DFT results

PBEsol predicts that Ti2ZrC3 (space group I4/mmm) has an atomic volume of 11 Å^3/atom.